## gas-phase ligand-exchange reaction Rh(CH$_2$CHCH$_2$)(CO)$_2$ + SiCl(CH$_3$)$_3$ → RhCl(CO)$_2$ + Si(CH$_2$CHCH$_2$)(CH$_3$)$_3$
ωB97X-D3(BJ) results
length of the newly formed Rh–Cl bond in the first product: 2.24 angstrom
Rh–Cl Mayer bond order in the first product (new bond): 0.84
q$_{Hirshfeld}$(Rh) in product 1: 0.27 e
new Si–C bond length in the second product: 1.89 angstrom
Mayer bond order of the second product's new silicon–carbon bond: 1.03
q(Si) (Hirshfeld, second product): 0.39 e